Simulation summary

4H-SiC, chlorine-fluorine pair (Cl_C–F_i), 4H polytype, charge +2, on the C site with 4 Si at 1.89 Å, atom: Si with 1 F at 1.83 Å, 3 C at 1.85 to 1.86 Å and 1 Cl at 2.49 Å, 1.8 Å from the defect by PBEsol ΔSCF on r²SCAN geometries (remark: such values missed their lab check; the frozen core may make Si's shifts 10 to 20% too large) -> Si 2p XPS chemical shift vs. the equivalent site in the defect-free crystal 1.76 eV, Si 2p binding energy minus its site-averaged value in the defect-free lattice 1.78 eV
α-cristobalite SiO2(101) with 4.9 single silanols per nm², reaction O-SiMe2(NMe2)* + MeOH → O-SiMe2(OMe)* + HNMe2 (co-reactant's ligand exchange; following O-H* + SiMe2(NMe2)2 → O-SiMe2(NMe2)* + HNMe2; the grafted Si is bonded to one O of the surface), 1.63 nm² cell by rev-vdW-DF2//r²SCAN+rVV10 (remark: not checked against measurements; the by-product is still bonded) -> reaction energy to the adsorbed product state, referenced to the separated reactants, before desorption 0.41 eV
the gas-phase dissociative electron attachment e⁻ + ZnCl(dmae) → Zn(dmae)⁻ (rearranged) + Cl, dmae: 2-dimethylaminoethoxo by PBE0-D3(BJ)//ωB97X-D3(BJ) (remark: not checked against measurements) -> thermodynamic threshold energy at 0 K 3.47 eV
gaseous SiHClI2⁺, doublet, rearranged, cation of: chlorodiiodosilane by ωB97X-D3(BJ) -> vibrational zero-point energy 0.341 eV, minimum harmonic frequency ω_min 107 cm^-1, highest vibrational frequency in the harmonic approximation 2358 cm^-1
Σ41 (540)[001] symmetric tilt grain boundary in CsCl-type RhAl by DFT (r2SCAN) (remark: not checked against measurements; a lower structure may exist) -> grain boundary energy 1.34 J m⁻², areal excess volume 0.32 Å
a-In–Ga–Zn–O with cation ratio In:Ga:Zn = 1:3:2, O atom (bonded to 3 Ga at 1.87 to 1.88 Å), defect-free quenched configuration #4 by DFT (r2SCAN) (remark: such values missed their lab check; a learned potential made the glass) -> C_Q (e²qQ/h) of ¹⁷O 5.91 MHz, electric field gradient asymmetry parameter 0.13
α-Al2O3, gold in an interstitial position (Au_i), total spin moment of 1 μB in the 0 charge state and 0 μB in the -1 charge state by hybrid DFT (HSE06) (remark: one charge is never the lowest (negative U); one vibration describes it poorly; such values missed their lab check) -> dimensionless Huang–Rhys coupling constant S for the defect relaxing in charge state 0 from its charge -1 geometry 59, ħω_eff, charge state q = 0, along the 0/-1 configuration coordinate 24 meV, dimensionless Huang–Rhys coupling constant S for the defect relaxing in charge state -1 from its charge 0 geometry 34, ħω_eff, charge state q = -1, along the 0/-1 configuration coordinate 35 meV, PL band width W(0 K) for electron capture by the 0 state 0.53 eV, luminescence band width at 0 K for capture of a hole by the defect with charge -1 0.58 eV
Ir/Ir(110), single adatom by transition-state theory on r²SCAN+rVV10 with PBEsol's prefactor (remark: this method missed its lab check on barriers; the program warned about an electronic state; the slab's magnetism may be an artefact) -> hop frequency per pathway in the second easiest direction at 25 °C 9.4e-16 s⁻¹, hop frequency per pathway in the second easiest direction at 100 °C 2.5e-10 s⁻¹, hop frequency per pathway in the second easiest direction at 250 °C 0.00040 s⁻¹, hop frequency per pathway in the second easiest direction at 400 °C 1.1 s⁻¹
the gas-phase dissociative ionization e⁻ + VI2 → VI + I⁺ + 2 e⁻ by r²SCAN-D4//ωB97X-D3(BJ) (remark: not checked against measurements; includes a large, rough spin-orbit shift) -> thermodynamic threshold energy at 0 K 13.71 eV
clean Ru(0001) surface, (2,4-dimethylpentadienyl)(ethylcyclopentadienyl)ruthenium adsorbed on a full inhibitor layer of acetic acid (bound by AcOH → C2H3O2* + ½ H2; 7.6 per nm²), less one molecule per cell,, 1.57 nm² surface unit cell, gas-phase pressure of 10 Pa by transition-state theory on optB88-vdW//r²SCAN+rVV10 (remark: not checked against measurements; with estimated vibrations) -> log10 of the equilibrium fractional coverage of the molecular (non-dissociated) precursor state at 250 °C, ignoring its reactions -8.9
In-Ga-O in the amorphous phase (In:Ga at. ratio 3:1), O atom (bonded to 2 In and 1 Ga; 3.78 Å from the defect) at an O vacancy holding two H (charge 0; as two H on metals; the missing O was bonded to 2 In and 2 Ga; nearest metals Ga at 2.1 Å, In at 2.1 Å, Ga at 2.2 Å, In at 2.5 Å and Ga at 3.3 Å) by HSE06 on r²SCAN geometries (remark: such values missed their lab check; a learned potential made the glass) -> C_Q (e²qQ/h) of ¹⁷O 5.50 MHz
a-HfO2 (6.7 OH/nm²), reaction O-H* + Hf(OtBu)4 → O-Hf(OtBu)3* + tBuOH (Hf(OtBu)4 = tetrakis(tert-butoxo)hafnium) at a full inhibitor layer of acetylacetone (enol) (bound by Hacac + OH* → C5H7O2* + H2O; 3.3 per nm²), less one molecule per cell,, 1.19 nm² of surface per supercell by ωB97M-V//r²SCAN+rVV10 (remark: not checked against measurements; a surface atom is drawn up, over an unknown barrier; one patch of a glass that a learned potential made) -> reaction energy from the separated reactants to the adsorbed products 0.54 eV, energy of the separated products relative to the separated reactants 1.06 eV
C (Fd-3m), Rh on C's site, charge +1 by hybrid DFT (HSE06) (remark: from a small supercell, whose images affect the defect strongly) -> shortest Rh–C distance around Rh (×4) 1.81 Å, force constant k of the Rh–C stretch (4 nearest C atoms) 30.9 eV/Å²
hP12-WB2 (P63/mmc) by rev-vdW-DF2 -> minimum B-B distance 1.737 Å, shortest B-W interatomic distance 2.219 Å, minimum W-W distance 3.009 Å
the gas-phase dissociative electron attachment e⁻ + SiMe2(iPr) → SiMe2 + iPr⁻ by CCSD(T)//ωB97X-D3(BJ) (remark: not checked against measurements) -> thermodynamic threshold energy at 0 K 2.59 eV
TiCl4(ads) on clean Pt(111), intact molecule, surface coverage 0.94 nm^-2 by r²SCAN+rVV10 (remark: the program warned about an electronic state) -> q_ads (Bader, net) -0.02 e, change in work function on adsorption (ΔΦ) 0.02 eV